{"compound": "Zr3TiN4H4", "space_group": "I4mm", "method": "PET-MAD-S 1.6 (machine-learned potential)", "highest zone-centre vibration of the computed cell [cm⁻¹]": 1117}
{"compound": "Y2Sc4InGaC2", "space_group": "I4/mmm", "method": "DFT (PBEsol)", "highest zone-centre vibration of the computed cell [cm⁻¹]": 538.6, "energy of mixing from YSc2InC and YSc2GaC in the P4/mmm structure [meV/atom]": 3.026, "Poisson's ratio (Hill average)": 0.183, "longitudinal speed of sound in a polycrystal [km/s]": 6.467, "transverse speed of sound in a polycrystal [km/s]": 4.028, "elastic Debye temperature [K]": 491.3}
{"compound": "manganese cobalt germanide Mn2Co3Ge", "space_group": "Cmmm", "method": "SevenNet-l3i5 (machine-learned potential)", "highest zone-centre vibration of the computed cell [cm⁻¹]": 281.5}
{"compound": "SrVSbO6", "space_group": "Cm", "method": "PET-OMAD-S+D3(BJ) (machine-learned potential)", "highest zone-centre vibration of the computed cell [cm⁻¹]": 882.4}
{"compound": "strontium lead copper oxide Sr3PbCu2O6", "space_group": "C2", "method": "DFT (PBEsol)", "highest zone-centre vibration of the computed cell [cm⁻¹]": 516.3, "largest spin moment on one atom [μB]": 0.199}
{"compound": "Rb2ZrBr5Cl", "space_group": "I4mm", "method": "SevenNet-0 (machine-learned potential)", "highest zone-centre vibration of the computed cell [cm⁻¹]": 279.9, "energy of mixing from Rb2ZrBr6 and Rb2ZrCl6 in the Fm-3m structure [meV/atom]": -0.197}
{"compound": "potassium thallium indium fluoride KTlInF7", "space_group": "Amm2", "method": "PET-MAD-S 1.6 (machine-learned potential)", "highest zone-centre vibration of the computed cell [cm⁻¹]": 532.1}
{"compound": "MgWO4 (magnesium tungstate)", "space_group": "I4_1/a", "method": "DFT (PBEsol)", "highest zone-centre vibration of the computed cell [cm⁻¹]": 880.2}
{"compound": "Sc4Nb4Bi3As", "space_group": "Amm2", "method": "SevenNet-l3i5 (machine-learned potential)", "highest zone-centre vibration of the computed cell [cm⁻¹]": 217.3, "energy of mixing from ScNbBi and ScNbAs in the I4/mmm structure [meV/atom]": 19.80}
{"compound": "CaMgMo2O8", "space_group": "P422", "method": "MACE-MPA-0+D3(BJ) (machine-learned potential)", "highest zone-centre vibration of the computed cell [cm⁻¹]": 829.0}
{"compound": "barium iron ruthenium oxide Ba3FeRuO8", "space_group": "R3m", "method": "CHGNet 0.3.0 (machine-learned potential)", "highest zone-centre vibration of the computed cell [cm⁻¹]": 738.7}
{"compound": "K2CuBrCl6", "space_group": "I4/mmm", "method": "MACE-MPA-0 (machine-learned potential)", "highest zone-centre vibration of the computed cell [cm⁻¹]": 346.3}
{"compound": "Pb6Te3Se2S", "space_group": "Pmm2", "method": "DFT (LDA)", "highest zone-centre vibration of the computed cell [cm⁻¹]": 185.5}
{"compound": "Eu2Ca4Sn3Pb5 intermetallic", "space_group": "C2", "method": "MACE-MPA-0 (machine-learned potential)", "highest zone-centre vibration of the computed cell [cm⁻¹]": 159.6, "energy of mixing from EuCa2Sn4 and EuCa2Pb4 in the Immm structure [meV/atom]": 1.004}
{"compound": "Rb3RhCl2F4", "space_group": "C2/m", "method": "SevenNet-0 (machine-learned potential)", "highest zone-centre vibration of the computed cell [cm⁻¹]": 407.9}
{"compound": "CsRbInBiI6", "space_group": "F-43m", "method": "DFT (PBEsol)", "highest zone-centre vibration of the computed cell [cm⁻¹]": 113.5, "hole mass (harmonic mean over directions) [m_e]": 0.050}